{"compound": "InGaZnO4 (amorphous, low density, 4.75 g/cm³)", "system": "O atom (bonded to 1 In, 1 Ga and 1 Zn at 1.82 to 2.13 Å) (the lower in coupling of 2 such), no defects, quench #2", "method": "LAK on r2SCAN geometries", "remark": "such values missed their lab check; a learned potential made the glass", "¹⁷O quadrupole coupling constant (C_Q) [MHz]": 4.87}